gas-phase DI channel e⁻ + C2H2 → 2e⁻ + C2H⁺ + H, parent molecule: acetylene / r²SCAN-D4//ωB97X-D3(BJ) / 0 K thermochemical limit for the reaction 16.89 eV